DFT results

Calculations on an O atom (neighbours Zn at 1.95 Å (which has 4 O), Zn at 1.95 Å (3 O), Zn at 2.07 Å (4 O), In at 2.09 Å (5 O); 2.42 Å from the defect) at interstitial H (charge 0; as H on metal; nearest metals Zn at 1.7 Å, Zn at 1.8 Å, In at 2.8 Å, Zn at 2.9 Å and Zn at 3.3 Å) in a-InZnO (In:Zn = 1:2) with LAK on r2SCAN geometries (remark: a learned potential made the glass; the structure isn't a minimum in HSE06; this form is never the stable one in HSE06) yield a ¹⁷O isotropic hyperfine coupling constant of -23.6 MHz, a ¹⁷O hyperfine tensor eigenvalue closest to zero of -7.3 MHz, a ¹⁷O hyperfine coupling Ayy (intermediate-magnitude principal value) of -7.8 MHz and a largest-magnitude principal value of the ¹⁷O hyperfine tensor of -55.6 MHz.

Calculations on the solution-phase reaction CH3C(O)OOH + SiH(OH)(PH2)(SiH3) → CH3COOH + Si(OH)2(PH2)(SiH3) (solvent: water) (undissociated solutes at 1 mol L⁻¹ in pure water, no explicit solvent molecules) with ωB97M-V/C-PCM//B3LYP-D4 (remark: checked against only a few measurements) yield a ΔG at 25 °C of -435.7 kJ/mol.

Calculations on Ni(CH2CHCH2)Cp adsorbed on Al/Ni-terminated NiAl(110) precovered with 3.2 I per nm² (periodic surface cell of 0.94 square nanometres) with optB88-vdW//rev-vdW-DF2 (remark: the same calculation in rev-vdW-DF2 missed its lab check on clean surfaces) yield a formation energy (against Ni(CH2CHCH2)Cp(g)) of -0.85 eV and a ΔΔE_ads vs. clean surface (positive = weaker binding) of -0.15 eV.

With r2SCAN on r2SCAN+rVV10 geometries, we obtain for a surface O atom (bonded to H and 2 La; accepting an H bond from O; level with the surface's top heavy atom) of hydroxylated hexagonal La2O3(0001) (10.0 OH/nm²) (remark: one of several forms of this termination; the surface is metastable, as it has a lower form; a little less sure, as it converged slowly) a Q_Bader of O (final state, incl. core-hole charge) of -0.82 e.

Calculations on the gas-phase dissociative electron attachment e⁻ + RuO2(OH) → RuO(OH) + O⁻ with PBE0-D3(BJ)//ωB97X-D3(BJ) (remark: not checked against measurements; a ground state's spin is unsure) yield a thermochemical onset at 0 K of 3.30 eV.

With r2SCAN+rVV10, we obtain for triethylaluminium adsorbed on a full inhibitor layer of (dimethylamino)trimethylsilane (bound by SiMe3(NMe2) + H* → SiC3H9* + C2H7N; 2.8 per nm²) on a-SiO2 with a surface OH coverage of 4.1 per nm² (1.45 nm² periodic slab model) (remark: not checked against measurements; one patch of a glass that a learned potential made; the slab has a lower form) an adsorption energy for molecular (undissociated) adsorption, negative if favorable of -0.70 eV.

Calculations on the hydrogen interstitial neighboring a nitrogen-on-oxygen substitution in cassiterite (SnO2) (charge +1, spin 1/2, about Cs symmetry, nucleus: H with 1 O at 0.98 Å, part of the defect, 3.05 Å from the atom with the most spin) with r2SCAN on HSE06 geometries (remark: a lower, rearranged state exists) yield a ¹H Fermi contact coupling of 0.71 MHz, an axial component b of the ¹H hyperfine tensor (with A∥ = a + 2b) of 2.43 MHz and a Voronoi spin population of the atom of 0.000 electrons.

Calculations on HF-mediated hydrolytic cleavage of the Si–F bond of Si(OH)3-F in water (explicit solvation by 3 further H2O, 1 mol dm⁻³ etchant, by an associative mechanism) with ωB97M-V/SMD//B3LYP-D4 (remark: this method missed its lab check) yield a Gibbs energy change ΔG for forming the prereaction complex from the separated reactants at 25 °C of 19.9 kJ/mol, a ΔG(separated reactants → TS1) for Si-O formation with 3 H transfers at 25 °C of 59.9 kJ/mol, a free energy of the adduct intermediate relative to the isolated reactants at 25 °C of 52.7 kJ/mol, a free-energy change from the separated reactants to the second transition state (Si–F bond scission accompanied by hydrogen transfer) at 25 °C of 75.3 kJ/mol and a free energy of the product complex with respect to the isolated reactants at 25 °C of 39.9 kJ/mol.

With RPBE, we obtain for Ir_3 on bare β-Mo2N-type tetragonal W2N(001) (best structure found, including reacted configurations) (remark: the same calculation in r2SCAN+rVV10 missed its lab check; it reacts with the surface, and a lower structure may well be missing; the surface is metastable, as it has a lower form) a binding energy per atom relative to isolated adatoms (positive = bound) of 0.25 eV, an E_f/atom, referenced to the bulk metal of -0.28 eV and a per-atom atomisation energy of the adsorbed cluster into gas-phase atoms, leaving the clean slab of 6.81 eV.

With r2SCAN with semicore states, we obtain for an In atom (bonded to 5 O at 2.08 to 2.28 Å) in amorphous multicomponent oxide with In, Ga and Zn cations in a mole ratio of 2:2:1 (no defects, quench #1) (remark: such values missed their lab check, which had only other elements; a learned potential made the glass) a ¹¹⁵In quadrupole coupling C_Q (eQV_zz/h) of -277 MHz.

Calculations on an O atom (bonded to 3 In and 1 Zn at 1.95 to 2.30 Å) in amorphous multicomponent oxide with In, Ga and Zn cations in a mole ratio of 10:1:1 (no defects, quench #1) with HSE06 on r2SCAN geometries (remark: such values missed their lab check; a learned potential made the glass) yield a C_Q (e²qQ/h) of ¹⁷O of 2.27 MHz.

Calculations on dissociative electron capture by gaseous SO2Br to give SOBr + O⁻ with ωB97M-V//ωB97X-D3(BJ) (remark: not checked against measurements) yield a thermochemical onset at 0 K of 2.22 eV.

With r2SCAN+rVV10, we obtain for Ti_2 on monolayer h-BN (most stable flat-lying geometry) a min. d(Ti–Ti), intracluster of 1.99 Å, a nearest-neighbor distance to a surface N atom of 2.30 Å, a qB(cluster) of 0.60 e, a cluster-projected net spin moment, Hirshfeld scheme of 1.8 μ_B and a cluster/support interaction energy with the isolated cluster kept at its adsorbed geometry (positive for attraction) of 1.32 eV.

With DFT (r2SCAN), we obtain for Re on Si's site in β-Si3N4 in P63/m (charge -1) a Bader charge of one N atom 1.9 Å from the defect center of -2.00 e, an average net Bader charge of 2 nitrogen atoms at a distance of 2.0 Å from the defect centre of -2.08 e, a Bader charge of one N atom 2.1 Å from the defect center of -2.07 e, a Bader charge of one N atom 2.5 Å from the defect center of -2.28 e, a Bader charge of one Si atom 2.8 Å from the defect center of 3.08 e and an average net Bader charge of 4 silicon atoms at a distance of 3.0 Å from the defect centre of 3.08 e.

Calculations on an osmium-on-magnesium substitution in MgO in Fm-3m (lowest formation energy configuration for each q) with DD-r2SCAN (remark: not checked against measurements) yield a (2+/1+) double donor level above the valence band of 3.48 eV, a pressure coefficient of ε(+2/+1) − EV of -16 meV/GPa and a pressure coefficient of the (+2/+1) transition level relative to the conduction band, as depth below the CBM of 80 meV/GPa.

Calculations on oxygen vacancy near the SiO2/Si(001) interface (0.0 Å into the Si from interface 1, total charge 0, reaction: Si-Si + H2O → Si-OH + H-Si) with HISS (remark: one path at one site in one model; the bonds that change differ from those named; may include a change elsewhere in the stack; not checked against measurements) yield an EIS − E(site⁰) − E(H2O, gas) of 0.06 eV, an energy at the top of the minimum-energy path relative to the unreacted neutral site and isolated H2O of 2.29 eV and a relative energy of the final state (zero: separated neutral site and H2O gas molecule) of -0.19 eV.

Calculations on polar orthorhombic (Pca21) ZrO2 with Sc on 6.25% of the cation sites and Mo on 3.12% of the cation sites (stress-free, one quasi-random Zr29Sc2MoO64 cell, single domain, axis 1 the long one and 3 along the polarization as counted from fluorite) with DFT (r2SCAN) (remark: not checked against measurements) yield a piezoelectric charge constant d33 of -2.8 pm/V, a piezoelectric charge constant d31 of -8.8 pm/V, a piezoelectric charge constant d32 of -3.6 pm/V, a piezoelectric charge constant d15 of -5.9 pm/V, a piezoelectric charge constant d24 of 8.1 pm/V and an effective piezoelectric coefficient d33,f of a clamped film along c of -5.70 pm/V.

Calculations on the aqueous oxidation of the Ge-H bond of GeF3-H by HO2⁻ (3 further explicit waters, etchant at 1 mol/L, multistep oxidation) with DLPNO-CCSD(T)/CBS//B3LYP-D4 plus ωB97M-V/SMD solvation (remark: this method missed its lab check) yield a Gibbs energy change ΔG for forming the prereaction complex from the separated reactants at 25 °C of 34.0 kJ/mol, a free energy of intermediate 1 (adduct) at 25 °C with respect to the separated reactants of 9.6 kJ/mol, a TS2 free energy vs. free reactants (4 H transfers, 25 °C) of 32.1 kJ/mol, a free energy of intermediate 2 (an adduct) with respect to the isolated reactants at 25 °C of -54.7 kJ/mol, a G_rel of the 3rd TS (Ge-O bond-forming step, T = 25 °C, zero at separated reactants) of -41.7 kJ/mol and a Gibbs energy ΔG at 25 °C of the third intermediate (an adduct) referenced to infinitely separated reactants of -36.3 kJ/mol.

With HSE06-D3(BJ) on r2SCAN+rVV10 geometries, we obtain for a bilayer of α-In2Se3 (fourfold side down) on α-In2Se3 (fourfold side up) midway between AcBbA BcCaB and AcBbA CaAbC stacking (εxx = εyy = +1%, atomic planes listed from the bottom, A/B/C for anions and a/b/c for cations) (remark: not checked against measurements; a layer's own planes slip at some shifts, so it may keep its form only by symmetry; sensitive to the layer spacing, which this method didn't relax) a bilayer energy minus that of the AcBbA BcCaB stacking order of 33.47 meV per unit cell.

With hybrid DFT (HSE06), we obtain for the fluorine interstitial neighboring a silicon vacancy defect in zinc blende SiGe (atomically ordered alloy, net magnetization 1 μB/cell (q = 0), 2 μB/cell (q = -1)) (remark: the same atoms are lower as another defect; the spin is unsure) a mass-weighted lattice relaxation ΔQ between the 0 and -1 charge states of 3.00 amu^½ Å and a max. atomic displacement, 0/-1 of 0.15 Å.

With rev-vdW-DF2, we obtain for scission of surface-bound CCO into surface-bound CO and a carbon adatom on Ru(0001) (remark: not checked against measurements) a ΔE of reaction with adsorbates at infinite separation of -0.63 eV.

With harmonic transition-state theory on RPBE//rev-vdW-DF2, we obtain for the reaction CH3CCHC(CH2)O* → CH3CCHCCH2* + O* on Al-terminated θ-CuAl2(001) a 200 °C forward rate constant, log10(k/s⁻¹) of 3.8, a 300 °C forward rate constant, log10(k/s⁻¹) of 5.6, a 400 °C forward rate constant, log10(k/s⁻¹) of 6.9 and a log10(k_rev/s⁻¹) at 300 °C, per site at unit coverages of -7.4.

With ωB97M-V//ωB97X-D3(BJ), we obtain for the gas-phase dissociation GaCl2(OSiMe3)⁺ → GaCl2⁺ + OSiMe3 (remark: not checked against measurements) a dissociation energy (T = 0 K) of 3.22 eV.

Calculations on a rhodium-on-silicon substitution in beta-SiC (net charge +1 e) with PBEsol (partly with r2SCAN force constants) + T-matrix (remark: not checked against measurements; the defect's scattering is probably a little low; a weak resonance can come from the cell's size; from a small supercell, whose images affect the defect strongly) yield a phonon frequency at the scattering resonance of 4.3 THz.

Calculations on SiCl3N(C(CH3)(NCH3))(CH3) adsorbed on Co/Si-terminated CoSi(100) with optB88-vdW//rev-vdW-DF2 (remark: the same calculation in rev-vdW-DF2 missed its lab check; a lower, chelated state may have been missed) yield a surface binding energy of the adsorbate, Eb (negative if bound) of -1.40 eV and a formation energy with respect to gaseous CH4, NH3, SiH4, HCl and H2 of -0.09 eV.

With scalar-relativistic LDA, we obtain for an isolated pair of neutral P and Te atoms (lowest electronic state found, classical scattering by the repulsive part of the potential, by centre-of-mass energy) (remark: not checked against measurements) a transport cross-section σtr at E = 100 eV of 4.27 Å², a transport cross-section σtr at E = 300 eV of 2.52 Å², a transport cross-section σtr at E = 1000 eV of 1.30 Å² and a transport cross-section σtr at E = 3000 eV of 0.619 Å².

With DFT (r2SCAN), we obtain for a free-standing wire, 0.42 nm across and running along [100], of NiSi in Pnma (6 atoms/cell, cell formula Ni3Si3) (remark: this method missed its lab check on elements' work functions; partly reconstructed from the ideal cut; counted from a Fermi level inside its gap) a work function Φ of 4.60 eV.

With r2SCAN+rVV10, we obtain for Pca2₁ HfO2 with 18.8% Cr on cation sites, compensated by vacancies on 4.69% of O sites (relaxed lattice parameters and positions (zero stress), one Hf26Cr6O61 SQS, no configurational averaging) (remark: not checked against measurements; uncertain, as one strain is very soft) a BH of 188 GPa and a shear modulus (Voigt–Reuss–Hill average) of 83 GPa.

Calculations on MoOBr3 on (110)-oriented tetragonal MoSi2 with a mixed Mo/Si terminating layer with RPBE//rev-vdW-DF2 (remark: the same calculation in rev-vdW-DF2 missed its lab check) yield a surface binding energy of the adsorbate, Eb (negative if bound) of -2.99 eV and an E_f (vs. Mo(s), HBr(g), H2O(g), H2(g)) of -3.90 eV.

With HSE06 on r2SCAN geometries, we obtain for interstitial fluorine atom at the Frank partial dislocation bounding an extrinsic stacking fault in Si in Fd-3m (Burgers vector 1/3⟨111⟩, line along ⟨110⟩, fault plane (111), core structure: 5/7 ring, with every atom fourfold, one defect per 15.4 Å of line) (remark: the same calculation in r2SCAN missed its lab check) a binding energy to the dislocation (positive = attractive) at a Fermi level 0.19 eV above the VBM of 1.18 eV and a binding energy to the dislocation (positive = attractive) at a Fermi level 0.8 eV above the VBM of 1.18 eV.

With CCSD(T)//ωB97X-D3(BJ), we obtain for I atom elimination from SiCl2I upon gas-phase electron capture to leave the SiCl2⁻ anion (remark: not checked against measurements) a thermochemical onset at 0 K of 0.14 eV.

Calculations on the reaction MoCl5 → MoCl4* + Cl* at a full inhibitor layer of 1-octanethiol (bound by OctSH → C8H17S* + ½ H2; 5.9 per nm²) on clean Mo(110) surface (1.54 nm² periodic slab model) with rev-vdW-DF2//r2SCAN+rVV10 (remark: not checked against measurements; the top may be a constrained point on the way into the layer) yield a ΔE‡ relative to the separated reactants of 2.72 eV.